Simulation summary

With r²SCAN+rVV10, we obtain for orthorhombic RhTe$_4$ (rhodium telluride) (#68) a mismatch between the occupied Rh d states and those of Cu of 0.44 eV.
Calculations on hexagonal ScRhB (scandium rhodium boride) (#189) with r²SCAN yield a mismatch between the occupied Rh d states and those of Cu of 0.30 eV.